According to DFT (r2SCAN), Lu2OSeF2 in R-3m (+1% biaxial strain in the (11-20) plane) has a calculated electronic band gap of 3.03 eV.
At the GW (G₀W₀@r²SCAN) level, CaMgSe₂ in P4̄m2 shows a calculated electronic band gap of 4.22 eV.
At the DFT (r2SCAN) level, KSr3Zn2 in P4mm shows a calculated electronic band gap of 0.00 eV.
At the LC-ωPBE level, MgGa2SnN4 in I-42m shows a calculated electronic band gap of 7.56 eV.